DFT results

Compound  Space group  Method  Result  measured
YHf3N5  Cm  r2SCAN meta-GGA  ρ 9.46 g/cm3; decomposition energy ΔE$_d$ (compound minus competing phases) 24 meV/atom; cohesive energy of the solid 7.16 eV/atom  -
Y$_4$RhSe$_3$  #65  r2SCAN meta-GGA  ρ 5.94 g/cm3; decomposition energy ΔE$_d$ (compound minus competing phases) 33 meV/atom; cohesive energy of the solid 5.41 eV/atom; Fermi-level density of states 0.67 per eV per atom  -
Cu5Hg2BeGe2Te10  I-42m  r2SCAN meta-GGA  ρ 6.45 g/cm3; decomposition energy ΔE$_d$ (compound minus competing phases) 30 meV/atom; cohesive energy of the solid 2.88 eV/atom; Fermi-level density of states 0.21 per eV per atom  -
Mo$_6$Co$_5$Si$_2$  #12  r2SCAN meta-GGA  ρ 9.36 g/cm3; decomposition energy ΔE$_d$ (compound minus competing phases) 1 meV/atom; cohesive energy of the solid 5.34 eV/atom; Fermi-level density of states 0.63 per eV per atom  -
Cu7Ta2Nb3VO18  C2/m  r2SCAN meta-GGA  ρ 5.77 g/cm3; decomposition energy ΔE$_d$ (compound minus competing phases) 62 meV/atom; cohesive energy of the solid 5.87 eV/atom  -
rock-salt ZrC  Fm-3m  DFT-LDA  ρ 6.86 g/cm3; decomposition energy ΔE$_d$ (compound minus competing phases) -60 meV/atom; Fermi-level density of states 0.15 per eV per atom  density = 6.7 g/cm³ (ceramic, bulk density)
BiPd$_2$Te$_2$  #194  r2SCAN meta-GGA  ρ 9.16 g/cm3; decomposition energy ΔE$_d$ (compound minus competing phases) 31 meV/atom; cohesive energy of the solid 3.33 eV/atom; Fermi-level density of states 0.50 per eV per atom  -
PbHfO$_3$  #161  r2SCAN meta-GGA  ρ 10.11 g/cm3; decomposition energy ΔE$_d$ (compound minus competing phases) 18 meV/atom; cohesive energy of the solid 6.30 eV/atom  -
Mg2Cd5Sb2Te4  C2/c  r²SCAN+rVV10  ρ 5.37 g/cm3; decomposition energy ΔE$_d$ (compound minus competing phases) 18 meV/atom; cohesive energy of the solid 2.47 eV/atom  -
BiSe  #63  r²SCAN+D4  ρ 8.63 g/cm3; decomposition energy ΔE$_d$ (compound minus competing phases) 177 meV/atom; Fermi-level density of states 0.46 per eV per atom  BiSe (hexagonal, P-3m1): density = 8.4 g/cm³
ZnGa$_2$S$_4$  #227  r2SCAN meta-GGA  ρ 4.24 g/cm3; decomposition energy ΔE$_d$ (compound minus competing phases) 118 meV/atom  ZnGa2S4 (phase not stated): density = 3.8 g/cm³ (structure assignment uncertain)
Fe2Cu2Si  Cmcm  r2SCAN meta-GGA  ρ 7.71 g/cm3; decomposition energy ΔE$_d$ (compound minus competing phases) 31 meV/atom; cohesive energy of the solid 4.46 eV/atom; Fermi-level density of states 0.29 per eV per atom  -
InP  -  r²SCAN+rVV10  ρ 4.75 g/cm3; decomposition energy ΔE$_d$ (compound minus competing phases) -251 meV/atom; cohesive energy of the solid 3.45 eV/atom  density = 4.8 g/cm³ (given as specific gravity), cohesive energy = 155 kcal/mol (four-coordinate structure)
Li$_2$NdAlO$_4$  #121  HSE06 hybrid DFT  ρ 4.80 g/cm3; decomposition energy ΔE$_d$ (compound minus competing phases) 27 meV/atom  -
BaSnAs$_2$  #140  r²SCAN+rVV10  ρ 6.00 g/cm3; decomposition energy ΔE$_d$ (compound minus competing phases) 1 meV/atom; cohesive energy of the solid 3.75 eV/atom  -
La$_{15}$Cu$_{16}$AuO$_{48}$  #8  r²SCAN+U  ρ 7.22 g/cm3; decomposition energy ΔE$_d$ (compound minus competing phases) 58 meV/atom  -
LiCu$_2$PSe$_4$  #82  DFT (PBEsol)  ρ 4.87 g/cm3; decomposition energy ΔE$_d$ (compound minus competing phases) 40 meV/atom  -
NiInSn  F-43m  r2SCAN meta-GGA  ρ 8.27 g/cm3; decomposition energy ΔE$_d$ (compound minus competing phases) -25 meV/atom; cohesive energy of the solid 3.61 eV/atom; Fermi-level density of states 0.34 per eV per atom  -
Pd$_3$Cu$_2$Au$_4$Sn  #166  r²SCAN+rVV10  ρ 14.31 g/cm3; decomposition energy ΔE$_d$ (compound minus competing phases) 62 meV/atom; cohesive energy of the solid 4.21 eV/atom; Fermi-level density of states 0.34 per eV per atom  -
Hf2TiNb4C5  P-3m1  r2SCAN meta-GGA  ρ 8.96 g/cm3; decomposition energy ΔE$_d$ (compound minus competing phases) 8 meV/atom; cohesive energy of the solid 7.58 eV/atom; Fermi-level density of states 0.27 per eV per atom  -
GeTe  R-3m  r2SCAN meta-GGA  ρ 5.54 g/cm3; decomposition energy ΔE$_d$ (compound minus competing phases) -31 meV/atom; cohesive energy of the solid 3.14 eV/atom; Fermi-level density of states 0.02 per eV per atom  GeTe (R3m): cohesive energy = 589 kJ/mol (heats of formation); GeTe (rhombohedral, low-temperature, R3m): density = 6.2 g/cm³ (experimental density)
ScNiAs  #216  r2SCAN meta-GGA  ρ 6.10 g/cm3; decomposition energy ΔE$_d$ (compound minus competing phases) 7 meV/atom; cohesive energy of the solid 4.93 eV/atom  -
Ni$_2$IrPd$_7$  #123  r2SCAN meta-GGA  ρ 12.48 g/cm3; decomposition energy ΔE$_d$ (compound minus competing phases) 31 meV/atom; cohesive energy of the solid 4.50 eV/atom; Fermi-level density of states 1.26 per eV per atom  -
NiPtTe$_4$  #10  r²SCAN+rVV10  ρ 8.89 g/cm3; decomposition energy ΔE$_d$ (compound minus competing phases) 10 meV/atom; cohesive energy of the solid 3.83 eV/atom; Fermi-level density of states 0.49 per eV per atom  -
GdSc14TiO24  P1  r2SCAN meta-GGA  ρ 4.20 g/cm3; decomposition energy ΔE$_d$ (compound minus competing phases) 26 meV/atom; cohesive energy of the solid 7.12 eV/atom  -
Gd$_8$Ti$_7$O$_{24}$  #2  r2SCAN meta-GGA  ρ 7.05 g/cm3; decomposition energy ΔE$_d$ (compound minus competing phases) 23 meV/atom; cohesive energy of the solid 6.95 eV/atom  -
Ni9Pd2B10  C2/m  DFT (PBEsol)  ρ 8.00 g/cm3; decomposition energy ΔE$_d$ (compound minus competing phases) 22 meV/atom; Fermi-level density of states 0.27 per eV per atom  -
KC$_3$ON$_4$H  #14  r2SCAN meta-GGA  ρ 2.08 g/cm3; decomposition energy ΔE$_d$ (compound minus competing phases) 39 meV/atom; cohesive energy of the solid 5.27 eV/atom  -
Nd$_{16}$C$_2$O$_{23}$  #1  r2SCAN meta-GGA  ρ 6.39 g/cm3; decomposition energy ΔE$_d$ (compound minus competing phases) 47 meV/atom  -
Pt$_4$Ag$_6$F  #10  DFT (PBEsol)  ρ 13.76 g/cm3; Fermi-level density of states 0.37 per eV per atom  -
WReO$_6$  #191  r2SCAN meta-GGA  ρ 6.59 g/cm3; decomposition energy ΔE$_d$ (compound minus competing phases) 63 meV/atom; cohesive energy of the solid 6.05 eV/atom; Fermi-level density of states 0.30 per eV per atom  -
ordered Ga$_{0.5}$Al$_{0.5}$N  #33  r2SCAN meta-GGA  ρ 4.75 g/cm3; decomposition energy ΔE$_d$ (compound minus competing phases) 2 meV/atom; cohesive energy of the solid 5.13 eV/atom  -